Calculations on tricarbonyl(1,3-cyclohexadiene)ruthenium adsorbed on a full inhibitor layer of 3-hexyne (bound by hexyne → C6H9* + ½ H2; 2.8 per nm²) on bare TiN(100) (1.78 nm² cell) with transition-state theory on r2SCAN+rVV10 (remark: not checked against measurements; with estimated vibrations) yield a log10 of the molecular desorption rate constant in s⁻¹ at 150 °C of 12.6.